Simulation summary

crystal; symmetry; system; method; result
Hf4CN; I41md; -; r2SCAN meta-GGA; "cell length a 7.586 angstrom; cell length c 6.597 angstrom"
Ca4 Ge1 N8 Sn3; R-3m; Sn-site Sb, 1 of 6 replaced; r2SCAN meta-GGA; "cell length a 6.566 angstrom; cell length c 16.47 angstrom; ⟨dNN⟩ (dopant site, 6-fold coordination) 2.241 angstrom; ΔV_atom/V_atom 1.285 %"